Compound & System & Theory & Electronic density of states near the Fermi level (within about 0.4 eV) [states/eV per atom] & Spin polarisation of the electronic states near the Fermi level [%] \\
\hline
cubic Fe₃O₄ & at 5 gigapascals & r2SCAN+rVV10 & 0.448 & -99.63 \\